DFT results

hydrogen abstraction from HCOOH* by acac*, yielding HCOO* and Hacac*, on Mo(111), Hacac: acetylacetone (enol), acac: acetylacetonate by harmonic transition-state theory on RPBE//rev-vdW-DF2 → log10 of the forward rate constant in s⁻¹ (200 °C, per site at unit coverages) 3.4, log10 of the forward rate constant in s⁻¹ (300 °C, per site at unit coverages) 4.9, log10 of the forward rate constant in s⁻¹ (400 °C, per site at unit coverages) 6.0, log10 of the backward rate constant in s⁻¹ (300 °C, per site at unit coverages) 5.1
CH3C(O)CHCHCHC* dissociation to CH3C(O)CHCCHC* + H* at the (0001) surface of ruthenium by harmonic transition-state theory on r²SCAN+rVV10//rev-vdW-DF2 (remark: the same calculation in rev-vdW-DF2 missed its lab check on barriers) → log10 of the forward rate constant in s⁻¹ (200 °C) 11.5, log10 of the forward rate constant in s⁻¹ (300 °C) 11.8, log10 of the forward rate constant in s⁻¹ (400 °C) 12.1, log10 of the backward rate constant in s⁻¹ (300 °C, per site at unit coverages) 7.7
the reaction SiH3I* → SiH3* + I* on Si-terminated TaSi2(10-12) by harmonic transition-state theory on rev-vdW-DF2 (remark: this method missed its lab check on barriers; it probably has a faster way to split; the saddle is mainly another motion than the bond's breaking) → log10 of the forward rate constant in s⁻¹ (200 °C) 10.7, log10 of the forward rate constant in s⁻¹ (300 °C) 10.9, log10 of the forward rate constant in s⁻¹ (400 °C) 11.0, log10 of the reaction probability per collision from the gas (300 °C) -1.3
*Mo(NH2)(CO) → *Mo(NH2) + *CO on β-Mo2N(001) (Mo/N-terminated) by harmonic transition-state theory on optB88-vdW//rev-vdW-DF2 (remark: the same calculation in rev-vdW-DF2 missed its lab check on barriers) → log10 of the forward rate constant in s⁻¹ (200 °C) 6.8, log10 of the forward rate constant in s⁻¹ (300 °C) 8.0, log10 of the forward rate constant in s⁻¹ (400 °C) 8.8
CHCHCCHC* dissociation to CCHCCHC* + H* at the (111) surface of nickel by harmonic transition-state theory on optB88-vdW//rev-vdW-DF2 (remark: the same calculation in rev-vdW-DF2 missed its lab check on barriers) → log10 of the forward rate constant in s⁻¹ (200 °C) 5.8, log10 of the forward rate constant in s⁻¹ (300 °C) 7.1, log10 of the forward rate constant in s⁻¹ (400 °C) 8.0, log10 of the backward rate constant in s⁻¹ (300 °C, per site at unit coverages) 7.9
the reaction Rh(EtCp)* + O* → Rh* + cyclo[C(CH2CH3)(O)CHCHCHCH]* on Rh(211) by harmonic transition-state theory on optB88-vdW//rev-vdW-DF2 (remark: the same calculation in rev-vdW-DF2 missed its lab check on barriers; the saddle is only one stage's, and another may be higher; DFT didn't follow the whole path) → log10 of the forward rate constant in s⁻¹ (200 °C, per site at unit coverages) -10.1, log10 of the forward rate constant in s⁻¹ (300 °C, per site at unit coverages) -6.2, log10 of the forward rate constant in s⁻¹ (400 °C, per site at unit coverages) -3.5, log10 of the backward rate constant in s⁻¹ (300 °C, per site at unit coverages) 4.6
iodine loss from adsorbed MoI3 (MoI3* → MoI2* + I*) on the Mo/Si-terminated (110) slab of tetragonal MoSi2 by harmonic transition-state theory on optB88-vdW//rev-vdW-DF2 (remark: the same calculation in rev-vdW-DF2 missed its lab check on barriers; the saddle has no imaginary mode on a rigid slab) → log10 of the forward rate constant in s⁻¹ (200 °C) 6.3, log10 of the forward rate constant in s⁻¹ (300 °C) 7.3, log10 of the forward rate constant in s⁻¹ (400 °C) 8.1, log10 of the backward rate constant in s⁻¹ (300 °C, per site at unit coverages) 9.5
SiH2OCH(CH2N(CH3)2)(CH3)* → dmap* + SiH2* on Cu(111), dmap: 1-dimethylamino-2-propoxide by harmonic transition-state theory on rev-vdW-DF2 (remark: this method missed its lab check on barriers) → log10 of the forward rate constant in s⁻¹ (200 °C) 1.1, log10 of the forward rate constant in s⁻¹ (300 °C) 3.1, log10 of the forward rate constant in s⁻¹ (400 °C) 4.5, log10 of the backward rate constant in s⁻¹ (300 °C, per site at unit coverages) 9.0
elementary step cyclo[C(CCH2)CHCHCHCH]* → cyclo[C(CCH)CHCHCHCH]* + H* on the Al/Ir-terminated IrAl(110) surface by harmonic transition-state theory on rev-vdW-DF2 (remark: this method missed its lab check on barriers) → log10 of the forward rate constant in s⁻¹ (200 °C) 6.8, log10 of the forward rate constant in s⁻¹ (300 °C) 7.9, log10 of the forward rate constant in s⁻¹ (400 °C) 8.7, log10 of the backward rate constant in s⁻¹ (300 °C, per site at unit coverages) 5.3, log10 of the reaction probability per collision from the gas (300 °C) 0.0
elementary step cyclo[CH(SiCl)CHCHCHCH]_ads → Cp_ads + SiCl_ads at the silicon-terminated Mo3Si(110) surface by harmonic transition-state theory on rev-vdW-DF2 (remark: this method missed its lab check on barriers; the barrier may be far too high, as the path may not begin at the reactant's lowest pose) → log10 of the forward rate constant in s⁻¹ (200 °C) 5.7, log10 of the forward rate constant in s⁻¹ (300 °C) 7.2, log10 of the forward rate constant in s⁻¹ (400 °C) 8.2, log10 of the backward rate constant in s⁻¹ (300 °C, per site at unit coverages) 7.1
the reaction SiHCl2* → SiCl2* + H* on Ru/Si-terminated CsCl-type RuSi(110) by harmonic transition-state theory on optB88-vdW//rev-vdW-DF2 (remark: the same calculation in rev-vdW-DF2 missed its lab check on barriers) → log10 of the forward rate constant in s⁻¹ (200 °C) 9.2, log10 of the forward rate constant in s⁻¹ (300 °C) 10.0, log10 of the forward rate constant in s⁻¹ (400 °C) 10.6, log10 of the backward rate constant in s⁻¹ (300 °C, per site at unit coverages) 10.5
the reaction SiHCH2CHCH2* → CH2CHCH2* + SiH* on Si-terminated IrSi(011) (axes b < a < c) by harmonic transition-state theory on r²SCAN+rVV10//rev-vdW-DF2 (remark: the same calculation in rev-vdW-DF2 missed its lab check on barriers) → log10 of the forward rate constant in s⁻¹ (200 °C) 5.0, log10 of the forward rate constant in s⁻¹ (300 °C) 6.7, log10 of the forward rate constant in s⁻¹ (400 °C) 7.8, log10 of the backward rate constant in s⁻¹ (300 °C, per site at unit coverages) 7.6
AlH(CH3)2Br(a) → Al(CH3)2Br(a) + H(a) on Al3Sc(111)-Al/Sc by harmonic transition-state theory on optB88-vdW//rev-vdW-DF2 (remark: the same calculation in rev-vdW-DF2 missed its lab check on barriers; only an estimate, as no saddle converged) → log10 of the forward rate constant in s⁻¹ (200 °C) 12.3, log10 of the forward rate constant in s⁻¹ (300 °C) 12.3, log10 of the forward rate constant in s⁻¹ (400 °C) 12.2, log10 of the backward rate constant in s⁻¹ (300 °C, per site at unit coverages) 10.6
decomposition CH2C* → CHC* + H* over MnP-structured RhSi (011), Si termination, axes b < a < c by harmonic transition-state theory on optB88-vdW//rev-vdW-DF2 (remark: the same calculation in rev-vdW-DF2 missed its lab check on barriers) → log10 of the forward rate constant in s⁻¹ (200 °C) 1.5, log10 of the forward rate constant in s⁻¹ (300 °C) 3.5, log10 of the forward rate constant in s⁻¹ (400 °C) 5.0, log10 of the backward rate constant in s⁻¹ (300 °C, per site at unit coverages) 4.5
Al–Cl scission on Al/Co-terminated CoAl(110) (*Al(N(CH3)2)Cl → *Al(N(CH3)2) + *Cl) by harmonic transition-state theory on r²SCAN+rVV10//rev-vdW-DF2 (remark: the same calculation in rev-vdW-DF2 missed its lab check on barriers; the slab's lower magnetic state isn't used) → log10 of the forward rate constant in s⁻¹ (200 °C) 9.5, log10 of the forward rate constant in s⁻¹ (300 °C) 10.1, log10 of the forward rate constant in s⁻¹ (400 °C) 10.6, log10 of the backward rate constant in s⁻¹ (300 °C, per site at unit coverages) 8.1
elementary step cyclo[CCCH2CH2CCHCH2CH2]* + O* -> cyclo[CCCH2CH2CCCH2CH2]* + OH* on the Ir(211) surface by harmonic transition-state theory on optB88-vdW//rev-vdW-DF2 (remark: the same calculation in rev-vdW-DF2 missed its lab check on barriers; a much lower path may exist) → log10 of the forward rate constant in s⁻¹ (200 °C, per site at unit coverages) -9.1, log10 of the forward rate constant in s⁻¹ (300 °C, per site at unit coverages) -5.2, log10 of the forward rate constant in s⁻¹ (400 °C, per site at unit coverages) -2.5, log10 of the backward rate constant in s⁻¹ (300 °C, per site at unit coverages) -1.4
scission of a ring bond in cyclo[CCH(O)CHCCHCH]*, yielding CHCCHCHCCHO*, on W(110) by harmonic transition-state theory on rev-vdW-DF2 (remark: this method missed its lab check on barriers) → log10 of the forward rate constant in s⁻¹ (200 °C) 10.7, log10 of the forward rate constant in s⁻¹ (300 °C) 11.3, log10 of the forward rate constant in s⁻¹ (400 °C) 11.6, log10 of the backward rate constant in s⁻¹ (300 °C) -4.2
the reaction Ni(CO)3* → Ni(CO)2* + CO* on Si-terminated NiSi2(111) by harmonic transition-state theory on rev-vdW-DF2 (remark: this method missed its lab check on barriers; the saddle has no imaginary mode on a rigid slab) → log10 of the forward rate constant in s⁻¹ (200 °C) 9.5, log10 of the forward rate constant in s⁻¹ (300 °C) 10.0, log10 of the forward rate constant in s⁻¹ (400 °C) 10.4, log10 of the backward rate constant in s⁻¹ (300 °C, per site at unit coverages) 12.9
Ta(NH2)F4* → Ta(NH)F4* + H* on the N-terminated ε-TaN(10-11) surface by harmonic transition-state theory on r²SCAN+rVV10//rev-vdW-DF2 (remark: the same calculation in rev-vdW-DF2 missed its lab check on barriers) → log10 of the forward rate constant in s⁻¹ (200 °C) -0.8, log10 of the forward rate constant in s⁻¹ (300 °C) 1.5, log10 of the forward rate constant in s⁻¹ (400 °C) 3.2, log10 of the backward rate constant in s⁻¹ (300 °C, per site at unit coverages) -7.9
the reaction Ti(N(CH3)2)(Cp)* → Ti(N(CH3)2)* + (Cp)* on Si/Ti-terminated C54-TiSi2(131) (axes a < b < c) by harmonic transition-state theory on RPBE//rev-vdW-DF2 (remark: a much lower path may exist; the saddle is mainly another motion than the bond's breaking) → log10 of the forward rate constant in s⁻¹ (200 °C) -6.7, log10 of the forward rate constant in s⁻¹ (300 °C) -3.0, log10 of the forward rate constant in s⁻¹ (400 °C) -0.5, log10 of the backward rate constant in s⁻¹ (300 °C, per site at unit coverages) 4.6
surface reaction Ti(NH3)Cl(ads) → Ti(HCl)(NH2)(ads) on TiN(100) with N/Ti termination by harmonic transition-state theory on r²SCAN+rVV10//rev-vdW-DF2 (remark: the same calculation in rev-vdW-DF2 missed its lab check on barriers) → log10 of the forward rate constant in s⁻¹ (200 °C) -5.3, log10 of the forward rate constant in s⁻¹ (300 °C) -2.1, log10 of the forward rate constant in s⁻¹ (400 °C) 0.3, log10 of the backward rate constant in s⁻¹ (300 °C) 10.7
CH2C(O)CHC(CH2)O* dissociation into CH2CCHC(CH2)O* + O* on ScSi(010) (Sc/Si termination, c < a < b setting) by harmonic transition-state theory on RPBE//rev-vdW-DF2 → log10 of the forward rate constant in s⁻¹ (200 °C) -6.0, log10 of the forward rate constant in s⁻¹ (300 °C) -2.7, log10 of the forward rate constant in s⁻¹ (400 °C) -0.4
dissociation of adsorbed AlH2(CH3O) into adsorbed AlH2 and CH3O on the Al-terminated Al3Ta(110) surface by harmonic transition-state theory on r²SCAN+rVV10//rev-vdW-DF2 (remark: the same calculation in rev-vdW-DF2 missed its lab check on barriers) → log10 of the forward rate constant in s⁻¹ (200 °C) 5.8, log10 of the forward rate constant in s⁻¹ (300 °C) 7.2, log10 of the forward rate constant in s⁻¹ (400 °C) 8.2, log10 of the reaction probability per collision from the gas (300 °C) 0.0
Al(C2H5)3F* + RhF5* -> Al(C2H5)2F* + Rh(C2H5)F5* on Al/Rh-terminated RhAl (110) by harmonic transition-state theory on r²SCAN+rVV10//rev-vdW-DF2 (remark: the same calculation in rev-vdW-DF2 missed its lab check on barriers; a bond is so stretched that an adsorbate may be little more than its pieces; the barrier may be far too high, as the path may not begin at the reactant's lowest pose; the path may not begin at the reactant's pose; only an estimate, as no saddle converged; a reactant or product has no intact minimum) → log10 of the forward rate constant in s⁻¹ (200 °C, per site at unit coverages) -10.5, log10 of the forward rate constant in s⁻¹ (300 °C, per site at unit coverages) -6.4, log10 of the forward rate constant in s⁻¹ (400 °C, per site at unit coverages) -3.5
the reaction SiH2I2* → SiH2I* + I* on Si-terminated TiSi(210) (axes b < c < a) by harmonic transition-state theory on r²SCAN+rVV10//rev-vdW-DF2 (remark: the same calculation in rev-vdW-DF2 missed its lab check on barriers; it probably has a faster way to split; no saddle, as the path falls straight to the products) → log10 of the forward rate constant in s⁻¹ (200 °C) 11.3, log10 of the forward rate constant in s⁻¹ (300 °C) 11.6, log10 of the forward rate constant in s⁻¹ (400 °C) 11.8, log10 of the backward rate constant in s⁻¹ (300 °C, per site at unit coverages) 8.6, log10 of the reaction probability per collision from the gas (300 °C) 0.0
decomposition of adsorbed SiCl2CH3 to adsorbed CH3 and adsorbed SiCl2 on Ni/Si-terminated NiSi(111) by harmonic transition-state theory on rev-vdW-DF2 (remark: this method missed its lab check on barriers) → log10 of the forward rate constant in s⁻¹ (200 °C) 2.8, log10 of the forward rate constant in s⁻¹ (300 °C) 4.5, log10 of the forward rate constant in s⁻¹ (400 °C) 5.7, log10 of the backward rate constant in s⁻¹ (300 °C, per site at unit coverages) 0.4
reaction Ni(Cp)* → Ni* + (Cp)* on Al/Ni-terminated NiAl(110) by harmonic transition-state theory on rev-vdW-DF2 (remark: this method missed its lab check on barriers) → log10 of the forward rate constant in s⁻¹ (200 °C) -5.3, log10 of the forward rate constant in s⁻¹ (300 °C) -2.1, log10 of the forward rate constant in s⁻¹ (400 °C) 0.1, log10 of the backward rate constant in s⁻¹ (300 °C, per site at unit coverages) 10.1